Computed values

Crystal & Case & Functional & Remark & Result \\
\hline
rhenium impurity at the CSL Σ5 (310)[001] symmetric tilt boundary in fcc copper & one segregated atom for every 0.81 nm² of boundary & r²SCAN & not checked against measurements & free-surface segregation energy, ΔE_seg^FS, relative to substitutional solute in bulk Cu, with the solute where cleavage leaves it (negative = segregation favored) 0.93 eV \\
In at the coincidence-site interface formed by Cu(111) and wurtzite-type AlN(0001) with Al termination & solute coverage 1 atom per 0.72 nm², 13:9 coincidence cell, 13.9° rotation, AlN strained -2.2% and -2.2% & r²SCAN & not checked against measurements; an idealized interface, with no sites tried inside the AlN; the conductor would break within itself first & free-surface segregation energy of a solute from a substitutional site in bulk Cu to the Cu fracture surface (negative if bound) -1.23 eV \\
Ga at the Cu(111)/Ta2N(0001) coincidence interface (trigonal Ta2N, Ta-terminated) & solute coverage 1 atom per 0.72 nm², 13:9 coincidence cell, 13.9° rotation, Ta2N strained -1.2% and -1.2% & r²SCAN & not checked against measurements; an idealized interface, with no sites tried inside the Ta2N; the conductor would break within itself first & free-surface segregation energy of a solute from a substitutional site in bulk Cu to the Cu fracture surface (negative if bound) -0.46 eV \\
tin segregated at the Cu(001)∥TiN(001) coincidence interface & solute coverage 1 atom per 0.83 nm², 13:9 coincidence cell, 33.7° rotation, TiN strained 1.5% and 1.5% & r²SCAN & not checked against measurements; an idealized interface, with no sites tried inside the TiN & fracture-surface segregation energy of a solute from a substitutional site in bulk Cu to the TiN fracture surface, negative if bound 0.00 eV \\